Within HSE06, O_i near the a-Al₂O₃/a-In₃GaZn₂O₈ interface (2.5 Å into the amorphous In3GaZn2O8 from interface 2, bonded to 1 Ga + 2 In + 1 Zn at charge +1, bonded to 3 In + 1 Zn at charge -2) (remark: one site in one model; the glass itself may hold the carrier; this method missed its lab check) is found to have a 0/-2 CTL referenced to the VBM of amorphous In₃GaZn₂O₈ of 1.95 eV, a conduction band minimum of amorphous In₃GaZn₂O₈ minus the (0/-2) charge transition level of 0.32 eV, a 0/-2 CTL referenced to the VBM of amorphous Al₂O₃ of 2.44 eV and a conduction band minimum of amorphous Al₂O₃ minus the (0/-2) charge transition level of 3.00 eV.
Within TASK, N replacing O near the interface of an amorphous HfO₂ layer on amorphous In₃GaZn₂O₈ (6.4 Å into the amorphous In3GaZn2O8 from interface 1) (remark: one site in one model; a metastable level in HSE06; the glass itself may hold the carrier; includes a wider rearrangement of the stack; the same calculation in HSE06 missed its lab check) is found to have a +3/+2 CTL referenced to the VBM of amorphous In₃GaZn₂O₈ of 0.58 eV.